Formula; Symmetry; Theory; Electronic density of states near the Fermi level (within about 0.2 eV) [states/eV per atom]
Hf3Si5Ge; C2; HSE06; 0.290